DFT results

BeY3CrS7 (P63), P_S defect (site 2 of 3), on 1 of 14 sublattice sites by r2SCAN meta-GGA (remark: not the ground state) => total spin magnetic moment of the cell 5 Bohr magnetons, largest on-site spin moment 2.765 Bohr magnetons
VP2O7 (P1), neutral vanadium-on-phosphorus antisite defect, 40-site supercell by r2SCAN meta-GGA => total spin magnetic moment of the cell 4 Bohr magnetons, largest on-site spin moment 0.782 Bohr magnetons
InGa3P2As2 (Pmm2), V_As^0 defect (next to 4 Ga), 32-site supercell by DD-r2SCANH (remark: doubtful) => total spin magnetic moment of the cell 0.500 Bohr magnetons, largest on-site spin moment 0.083 Bohr magnetons
CsCdVCl6 (P312), H_i^0 defect, 27-site supercell by r2SCAN meta-GGA => total spin magnetic moment of the cell 7 Bohr magnetons, largest on-site spin moment 2.231 Bohr magnetons
Nb2CoNi3 (P63/mmc), Fe substituting for Co, 1 in 6 by GGA-PBEsol (remark: doubtful) => total spin magnetic moment of the cell 4.842 Bohr magnetons
MnGa2O4 (I-4), Au_Mn defect, on 1 of 5 sublattice sites by GGA-PBEsol => total spin magnetic moment of the cell 19 Bohr magnetons, largest on-site spin moment 4.036 Bohr magnetons
TiVMo2O10 (P4), W substituting for Mo, 1 in 4 by r2SCAN meta-GGA => total spin magnetic moment of the cell 1.999 Bohr magnetons, largest on-site spin moment 0.951 Bohr magnetons
SnSi11 (Pm), neutral Si vacancy (site 8 of 11), 24-atom cell by GGA-PBEsol (remark: doubtful) => total spin magnetic moment of the cell 0.241 Bohr magnetons, largest on-site spin moment 0.026 Bohr magnetons
Zn6S5Te (R3), P substituting for S (site 3 of 3), 1 in 20 by r2SCAN meta-GGA (remark: doubtful) => total spin magnetic moment of the cell 0.500 Bohr magnetons, largest on-site spin moment 0.102 Bohr magnetons
ordered In0.625Al0.375As (Cm), V_In^0 defect (site 2 of 5), 32-site supercell by GGA-PBEsol (remark: doubtful) => total spin magnetic moment of the cell 0.080 Bohr magnetons, largest on-site spin moment 0.021 Bohr magnetons
zircon-type ScVO4 (I41/amd), Hf_V defect, on 1 of 8 sublattice sites by OFR2 => total spin magnetic moment of the cell 0.998 Bohr magnetons, largest on-site spin moment 0.104 Bohr magnetons
LaIrSbO6 (P312), neutral O vacancy, 27-atom cell by HSE12s => total spin magnetic moment of the cell 3 Bohr magnetons, largest on-site spin moment 0.744 Bohr magnetons
LiCrP2O7 (P21), V_Li^0 defect, 44-site supercell by r2SCAN meta-GGA => total spin magnetic moment of the cell 11 Bohr magnetons, largest on-site spin moment 2.490 Bohr magnetons
GaAl2N3 (P4/nmm), O_N defect (next to 5 Al and 1 Ga), on 1 of 24 sublattice sites by r2SCAN meta-GGA (remark: doubtful) => total spin magnetic moment of the cell 0.125 Bohr magnetons, largest on-site spin moment 0.018 Bohr magnetons
In3Al3PAs5 (R3), Sn_Al defect (site 3 of 3), on 1 of 6 sublattice sites by PBE0 (remark: doubtful) => total spin magnetic moment of the cell 0.996 Bohr magnetons
Ba2CuAuO4 (P4/mmm), V_Cu^0 defect, 32-site supercell by HSE12s (remark: doubtful) => total spin magnetic moment of the cell 5 Bohr magnetons
Ca4LuB3O10 (Cm), Si_B defect (site 2 of 2), on 1 of 6 sublattice sites by r2SCAN+D3(BJ)-ATM => total spin magnetic moment of the cell 1 Bohr magnetons, largest on-site spin moment 0.118 Bohr magnetons
3R-CuGaO2, Mo_Cu defect, x_Mo = 25% by r2SCAN+rVV10 => total spin magnetic moment of the cell 4.984 Bohr magnetons
ZnBi2F12, V_F^0 defect (site 1 of 6) in a sheet, 30-site supercell by r2SCAN meta-GGA (remark: doubtful) => total spin magnetic moment of the cell 1 Bohr magnetons
Sr2CoTaO6 (Fm-3m), K_Sr defect, on 1 of 8 sublattice sites by TASK (remark: doubtful: the cells may be in different spin or electronic states, so their differences needn't come from the stated change) => total spin magnetic moment of the cell 17 Bohr magnetons, largest on-site spin moment 3.182 Bohr magnetons
Li2LaYTe4 (P2/m), Li_Y^0 defect, 32-site supercell by MS-B86bl (remark: doubtful: the moment doesn't fit the electron count, so bands are partly filled on this k-mesh) => total spin magnetic moment of the cell 1.011 Bohr magnetons, largest on-site spin moment 0.096 Bohr magnetons
BaZnCr2O8 (R-3), V_Cr^0 defect, 36-site supercell by r2SCAN+rVV10 => total spin magnetic moment of the cell 6 Bohr magnetons, largest on-site spin moment 1.434 Bohr magnetons
AuAlS2 (P2/c), V_Al^0 defect, 32-site supercell by GGA-PBEsol (remark: doubtful) => total spin magnetic moment of the cell 0.486 Bohr magnetons, largest on-site spin moment 0.071 Bohr magnetons
CaWO4 (C2/c), Zn_W defect, on 1 of 4 sublattice sites by GGA-PBEsol => total spin magnetic moment of the cell 4 Bohr magnetons, largest on-site spin moment 0.711 Bohr magnetons
Na2H4AlO4Cl (P4/nmm), V_Na^0 defect, 48-site supercell by DFT-LDA => total spin magnetic moment of the cell 1 Bohr magnetons, largest on-site spin moment 0.152 Bohr magnetons
RbGd2CuS4 (Cmcm), P_S defect (next to 2 Cu), on 1 of 16 sublattice sites by r2SCAN meta-GGA => total spin magnetic moment of the cell 57 Bohr magnetons, largest on-site spin moment 6.996 Bohr magnetons
K4Ag2SbBi (Amm2), V_Bi^0 defect, 32-site supercell by MS1 (remark: doubtful: the moment doesn't fit the electron count, so bands are partly filled on this k-mesh) => total spin magnetic moment of the cell 0.750 Bohr magnetons, largest on-site spin moment 0.019 Bohr magnetons
ilmenite-type MgGeO3 (R-3), W substituting for Ge, 1 in 8 by mBEEF => total spin magnetic moment of the cell 2 Bohr magnetons, largest on-site spin moment 1.532 Bohr magnetons
In6N4PAs (P3m1), As_In^0 defect (site 5 of 6), 36-site supercell by MS1 (remark: doubtful) => total spin magnetic moment of the cell 0.248 Bohr magnetons, largest on-site spin moment 0.038 Bohr magnetons
stannite-type Cu2ZnGeSe4, Ti_Cu defect, on 1 of 8 sublattice sites by r2SCAN meta-GGA (remark: doubtful: the moment doesn't fit the electron count, so bands are partly filled on this k-mesh) => total spin magnetic moment of the cell 1.524 Bohr magnetons, largest on-site spin moment 1.280 Bohr magnetons
SnSi7C8 (C2), neutral Si vacancy (site 4 of 4), 48-atom cell by GGA-PBEsol => total spin magnetic moment of the cell 2 Bohr magnetons, largest on-site spin moment 0.308 Bohr magnetons
WO3 (P-421m), Au_W defect, x_Au = 25% by r2SCAN+rVV10 (remark: doubtful) => total spin magnetic moment of the cell 1 Bohr magnetons, largest on-site spin moment 0.228 Bohr magnetons